- SrAlSi5O2N7 [P1]: r2SCAN meta-GGA elastic constant C45 4.1 GPa, elastic constant C46 -10.5 GPa, elastic constant C56 -30.7 GPa
- C13H14FIN2 [P-1]: r²SCAN+rVV10 elastic constant C44 3.4 GPa, elastic constant C55 10.3 GPa, elastic constant C66 4.0 GPa, elastic constant C14 1.8 GPa, elastic constant C15 -7.8 GPa, elastic constant C16 -2.0 GPa